cubic ZnS, sulfur divacancy (VS–VS), charge +2, atom: S with 4 Zn at 2.26 to 2.42 Å, 3.8 Å from the defect by HSE06 ΔSCF on r2SCAN geometries (remark: such values missed their lab check, which had only other elements) → S 2p binding energy shift with respect to the pristine bulk 1.08 eV
baddeleyite-type HfO2, Sr–S complex (SrHf–SO), charge -2, on the O site with 3 Hf at 2.04 to 2.14 Å, atom: S with 4 Hf at 2.39 to 3.17 Å, 7 O at 2.64 to 2.98 Å and 1 Sr at 2.77 Å, part of the defect by PBEsol ΔSCF on r2SCAN geometries (remark: such values missed their lab check, which had only other elements) → S 2p binding energy minus that of sulfur substituting for oxygen in charge state 0 -0.58 eV
monoclinic Ga2O3, Zn–S complex (ZnGa–SO), charge -1, on the O site with 3 Ga at 1.84 to 1.94 Å and the Ga site with 4 O at 1.84 to 1.87 Å, atom: S with 1 Zn at 2.21 Å, 2 Ga at 2.25 Å and 4 O at 2.85 to 2.86 Å, part of the defect by PBEsol ΔSCF on r2SCAN geometries (remark: such values missed their lab check, which had only other elements) → S 2p binding energy minus that of sulfur substituting for oxygen in charge state 0 -0.71 eV